* (111) surface of silicon with every outermost atom terminated by a single hydrogen atom, etch step (*Si)3Si• + CHF3(g) → (*Si)3SiF + CHF2(g) (the dangling bond taking F from CHF3), 1.15 nm² cell: HSE06-D3(BJ)//r2SCAN+rVV10 with a ωB97M-V cluster correction (remark: r2SCAN+rVV10 missed its lab check on barriers; semilocal DFT tends to lower or remove radicals' barriers) barrier height ΔE‡ above the adsorbed pre-reaction complex 1.51 eV, transition-state energy relative to the separated reactants 1.38 eV, ΔE‡_rev (adsorbed products → TS) 1.82 eV, max(E_later − E_earlier) over all pairs of states on the reaction pathway, desorption included 1.51 eV
* methylated amorphous SiO2 (a model of SiOCH), with 2.8 Si-CH3 and 1.4 OH per nm², reaction O-H* + BCl3 → O-BCl2* + HCl, 1.45 nm² cell: optB88-vdW//r2SCAN+rVV10 (remark: r2SCAN+rVV10 missed its lab check on barriers; one patch of a glass that a learned potential made; the slab may have a lower form) barrier height measured from the adsorbed state 0.54 eV, transition-state energy relative to the separated reactants 0.08 eV